Computed values

grossite (CaAl4O7); r²SCAN; energy separation between the two highest valence bands: 0.00 eV